Crystal, Space group, Case, Functional, Remark, Electron affinity (EA) [eV]
BiSbTe3, -, free-standing 2D crystal, vdW-DF2, -, 4.45
NaCl, -, "(110) slab, thickness ≈ 8 Å", HSE06@PBE, -, 1.80
CdHgZnTe3(11-20) surface, No. 156, film thickness 9.0 Å, HSEsol, -, 3.78
Sc4SeTe2S3, -, free-standing 2D crystal, PBE, doubtful, 4.73
ordered Mg0.25Zn0.75O(11-20) surface, No. 156, film thickness 6.5 Å, PBE, -, 4.13
HfPtS4, P2/m, "sheet, 3 layers", LDA, "doubtful: the cells may differ in a second way, such as a distortion that only some of them made, so their differences needn't come from the stated change", 5.45
Al5PAs3Sb(11-20) surface, No. 160, film thickness 8.2 Å, PBE, -, 4.21
BiSbTeSe2, -, free-standing 2D crystal, HSE06, doubtful, 5.05
ordered InAs0.5Sb0.5(11-20) surface, No. 156, film thickness 8.9 Å, r2SCAN, -, 3.84
ordered Cd0.5Zn0.5O, -, "(11-20) slab, thickness ≈ 8 Å, indices referred to the ordered cell", PBEsol, -, 5.04
Al3PAs2(010) surface, No. 9, film thickness 6.0 Å, revPBE, -, 5.03
GeSi2(001) surface, No. 15, "film thickness: 6.5 Å, termination: H", HSE06@PBE, -, 3.33
orthorhombic ZnSiN2, Pna21, "(100) surface, 10.5 Å film", PBEsol, -, 3.56
ordered Hf0.5Zr0.5S2, No. 12, "free-standing 2D crystal, 2L", r2SCAN+rVV10, -, 5.26
ordered GeS0.5Se0.5, No. 11, "free-standing 2D crystal, 3L", rev-vdW-DF2, -, 3.79
GeAsSe, -, "neutral Se vacancy defect in a sheet, simulation box of 24 atoms", PBE+D3(BJ), doubtful, 4.18